r2SCAN with HSE06 band edges run on ordered Mg₀.₅Zn₀.₅O (Pmc2₁, orthorhombic), Co interstitial (Coᵢ), an ordered alloy, in the growth that favours it most, with chemical potentials relative to the elements of 0 eV for Co (remark: a lower state may be missing; an unsure finite-size correction; not checked against measurements) finished: formation energy at the VBM for charge state +3 = -2.15 eV, formation energy at the VBM for charge state +2 = -1.84 eV, defect formation enthalpy with the Fermi energy at midgap = 2.03 eV
r2SCAN with HSE06 band edges run on ordered Mg₀.₂₅Zn₀.₇₅Se (P4̄3m, cubic), Pd substituting for Mg (Pd_Mg), an ordered alloy, in the growth that favours it most, with chemical potentials relative to the elements of -0.17 eV for Pd and -2.34 eV for Mg (remark: not checked against measurements) finished: formation energy at the VBM for charge state +1 = 0.79 eV, formation energy at the VBM for charge state 0 = 1.55 eV, formation energy at the VBM for charge state -1 = 3.14 eV, formation energy at the VBM for charge state -2 = 5.79 eV, defect formation enthalpy with the Fermi energy at midgap = 1.55 eV